First-principles data

Ba2AuZn4Al3 [P-4m2]
functional: r²SCAN
mean Bader charge (Ba): 1.21 e
mean Bader charge (Au): -0.93 e
mean Bader charge (Zn): -0.63 e
mean Bader charge (Al): 0.34 e

TlLaSiSe4 [P21]
functional: r2SCAN+rVV10
mean Bader charge (Tl): 0.64 e
mean Bader charge (La): 1.87 e
mean Bader charge (Si): 2.23 e
mean Bader charge (Se): -1.19 e

actinium chloride [P63/m]
functional: r2SCAN+rVV10
mean Bader charge (Ac): 2.27 e
mean Bader charge (Cl): -0.76 e

Nb4Pd [C2/m]
functional: r²SCAN
mean Bader charge (Nb): 0.26 e
mean Bader charge (Pd): -1.04 e